Computed values

r2SCAN+U run on CuFeF₆ [P4₂/n] finished: formation energy per atom = -2.16 eV/atom
r2SCAN+rVV10 run on Na₆BiSb [P4/nmm] finished: mass density = 3.70 g/cm^3, energy relative to competing phases = 13 meV atom⁻¹, cohesion energy = 2.03 eV/atom
r2SCAN+U run on Fe₃Si₂O₅(OH)₄ [P31m] (remark: the magnetic order is undecided) finished: max. atomic moment = 3.44 Bohr magnetons, spontaneous magnetization = 0.75 T, ferromagnetic stabilization energy relative to the lowest competing magnetic order = 0.0 meV per magnetic atom
r2SCAN+rVV10 run on ZrNTe [P4/nmm] finished: mass density = 5.87 g/cm^3, energy relative to competing phases = 179 meV atom⁻¹, cohesion energy = 5.67 eV/atom, electronic DOS g(E_F) = 0.25 per eV per atom
r2SCAN run on TaWReRu [F4̄3m] finished: mass density = 17.45 g/cm^3, cohesion energy = 7.53 eV/atom, electronic DOS g(E_F) = 0.80 per eV per atom
r2SCAN run on ThCoGe [Pnma] finished: average volume per atom = 19.2 Å3/atom
PBE+U run on Fe₂VO₅ [C2/c] finished: average volume per atom = 12.7 Å3/atom
r2SCAN with spin-orbit coupling in second variation run on Mn₂Ir₄ZnGa [P4/mmm] finished: orbital moment m_L of the most magnetic atom calculated with r²SCAN = 0.052 Bohr magnetons
r2SCAN run on Ca₃Mn₂FeGe₃ [Pmmn] finished: mass density = 4.44 g/cm^3, cohesion energy = 3.75 eV/atom, electronic DOS g(E_F) = 0.265 per eV per atom
PBE run on NiPd3 [I4/mmm] finished: formation energy per atom = 0.02 eV/atom
HSEsol run on RbNa₂Be₃Sb₃ [P6̄2m] finished: total magnetic moment per atom = 0.00 μ_B/atom
r2SCAN run on zirconium nitride (ZrN) [P6₃/mmc], no spin finished: formation energy per atom = -1.84 eV/atom; vs measured: ZrN (cubic, Fm-3m): formation enthalpy = -366 kJ/mol
r2SCAN run on B9O [C2/m] finished: energy relative to competing phases = 15 meV atom⁻¹
r2SCAN+rVV10 run on VBrCl [P6₃mc] finished: calculated energy gap = 2.38 eV
HSE06 run on Th₂I₅BrCl₂ [P1] finished: calculated energy gap = 2.92 eV
r2SCAN run on MnFe4Ru7Ga4 [P-43m] finished: calculated energy gap = 0.00 eV